* ruthenium (0001) with an overlayer of platinum (strain −1.5%, temperature 400 °C, pressure 3 Pa): RPBE (remark: counted from water less hydrogen) energy of O(ads) 2.37 eV
* Pt3Ru/Rh(111), 250 °C, 100 Pa: RPBE (remark: counted from water less hydrogen) energy of O(ads) 1.10 eV
* Cu on Ir(111) at 100 Pa and 250 °C: VASP (RPBE) (remark: counted from water less hydrogen) energy of O(ads) 0.66 eV
* palladium (111) surface capped with Pt3Cu (10000 Pa, 250 °C): our DFT code (PBE) (remark: counted from water less hydrogen) energy of O(ads) 0.85 eV
* Os(0001) (ε = +1%, T = 150 °C, p = 1000 Pa): our DFT code (PBE) (remark: counted from water less hydrogen) energy of O(ads) -0.13 eV
* +2% strained Cu3Pt/Cu(111) surface at 100 Pa and 400 °C: VASP (RPBE) (remark: counted from water less hydrogen) energy of O(ads) 1.45 eV
* rhodium (111) held at 95 °C under a pressure of 100 Pa: RPBE (remark: counted from water less hydrogen) energy of O(ads) 0.67 eV
* silver (111) surface capped with Au3In (1 Pa, 250 °C): our DFT code (PBE) (remark: counted from water less hydrogen) energy of O(ads) 2.35 eV
* platinum (111) with an overlayer of palladium (strain +1.5%, temperature 140 °C, pressure 100 Pa): RPBE (remark: counted from water less hydrogen) energy of O(ads) 1.22 eV
* Os3Au/Os(0001) at −1.5% strain, 70 °C, 10000 Pa: VASP (RPBE) (remark: counted from water less hydrogen) energy of O(ads) -0.06 eV
* Rh3Pt/Ru(0001) at −2% strain, 200 °C, 10000 Pa: RPBE (remark: counted from water less hydrogen) energy of O(ads) 0.83 eV
* osmium (0001) surface capped with Os3Re (100 Pa, 160 °C): VASP (RPBE) (remark: counted from water less hydrogen) energy of O(ads) -0.31 eV
* Ru(0001) with a top layer of Os3Re and a subsurface layer of Re (400 °C, 100 Pa): RPBE (remark: counted from water less hydrogen) energy of O(ads) -0.35 eV
* +1% strained Pt/Ir/Au(111) surface at a temperature of 300 °C and a pressure of 100 Pa: our DFT code (PBE) (remark: counted from water less hydrogen) energy of O(ads) 0.89 eV
* ruthenium (0001) with an overlayer of copper (strain −1.5%, temperature 230 °C, pressure 3 Pa): VASP (RPBE) (remark: counted from water less hydrogen) energy of O(ads) 0.83 eV
* rhodium (111) with an overlayer of platinum (strain +1%, temperature 250 °C, pressure 100 Pa): our DFT code (PBE) (remark: counted from water less hydrogen) energy of O(ads) 1.85 eV